First-principles data

r2SCAN predicts that CaNiCl<sub>6</sub> (R-3) has a C<sub>33</sub> of 59.27 GPa, a C<sub>44</sub> of 18.66 GPa, a longitudinal sound velocity v<sub>l</sub> (polycrystalline) of 4.198 km s⁻¹, a shear sound speed (polycrystalline) of 2.210 km s⁻¹ and a Debye temperature from elastic wave velocities of 258.7 K.
Stillinger-Weber (force field) gives ordered Zn<sub>0.4</sub>Cd<sub>0.6</sub>Se<sub>0.1</sub>S<sub>0.1</sub>Te<sub>0.8</sub> (P1) (biaxially strained by +1% in the (001) plane) a volume per atom of 30.3 Å3/atom.
HSE06 predicts that MgWS<sub>4</sub> (P2/c) has a theoretical E<sub>g</sub> (direct) of 0.446 eV.
HSE06 gives CaLaScCu6 (P6/mmm) (on the lattice of CaLaGdCu6) a D(E) averaged from about 0.4 eV below to about 0.4 eV above E<sub>F</sub> of 0.562 states/eV per atom.
PET-OMat-S (machine-learned potential) gives BaSrTiRuO<sub>6</sub> (F-43m) (+4.5% [111] uniaxial strain) a strain energy E<sub>s</sub> of 17.48 meV atom⁻¹ and a stress along the uniaxial loading direction (positive for tension) of 9.739 GPa.
PET-OMat-S (machine-learned potential) gives Rh<sub>3</sub>Ni<sub>4</sub> (C2/m) a volume per atom of 12.3 Å3/atom.
PBEsol predicts that Zr6In2N (P4/mmm) (+1% uniaxial strain along [110]) has a theoretical bandgap energy of 0.00 eV.
LDA gives Y<sub>2</sub>Co<sub>4</sub>In<sub>3</sub> (P-3m1) a D(E) averaged from about 0.2 eV below to about 0.2 eV above E<sub>F</sub> of 0.590 states/eV per atom, a spin polarization near E<sub>F</sub> of 8.94 % and a maximum spin magnetic moment on a single atom of 1.076 μ_B.
SCAN gives ordered AuCd<sub>0.5</sub>Zn<sub>0.5</sub> (I4/mmm) a D(E) averaged from about 0.2 eV below to about 0.2 eV above E<sub>F</sub> of 0.237 states/eV per atom and a Fermi velocity averaged over the Fermi surface of 14.96 10⁵ m/s.
MACE-MPA-0 (machine-learned potential) predicts that HfTaAl (P6<sub>3</sub>/mmc) (at the lattice parameters of HfZrAl) has a C<sub>44</sub> of 30.20 GPa, a Poisson's ratio ν<sub>H</sub> in the Hill approximation of 0.320, a longitudinal sound velocity v<sub>l</sub> (polycrystalline) of 3.438 km s⁻¹, a shear sound speed (polycrystalline) of 1.770 km s⁻¹ and a Debye temperature from elastic wave velocities of 216.9 K.
PBEsol gives Nb2MnSe4 (C2/m) (spins ferromagnetic) a net magnetic moment μ of 0.61 μB per atom.
r2SCAN gives ScAg5As (P4/mmm) (+2% biaxial strain in the (001) plane) an out-of-plane strain ε<sub>⊥</sub> for the (001) orientation of -2.850 %.
r2SCAN gives FeCoPt2Ni2 (P-6m2) a volume per atom of 12.7 Å3/atom.
SG4 gives NiPd3Au3Al (C2) (remark: doubtful) a D(E) averaged from about 0.4 eV below to about 0.4 eV above E<sub>F</sub> of 0.560 states/eV per atom.
When Ti0.8Mo0.2 (alloy, bcc (β), Im-3m) is measured, the Debye temperature is 305 K (calorimetric, low-temperature specific heat). r2SCAN predicts that Ti4Mo (R-3m) has a C<sub>33</sub> of 239.7 GPa, a C<sub>44</sub> of 39.01 GPa, a Poisson's ratio ν<sub>H</sub> in the Hill approximation of 0.348, a longitudinal sound velocity v<sub>l</sub> (polycrystalline) of 5.874 km s⁻¹, a shear sound speed (polycrystalline) of 2.839 km s⁻¹ and a Debye temperature from elastic wave velocities of 371.9 K.
LDA (VWN) predicts that MgFe<sub>2</sub>B<sub>2</sub> (I4/mmm) (remark: not the ground state) has a D(E) averaged from about 0.2 eV below to about 0.2 eV above E<sub>F</sub> of 0.554 states/eV per atom, a spin polarization near E<sub>F</sub> of -56.39 % and a maximum spin magnetic moment on a single atom of 1.168 μ_B.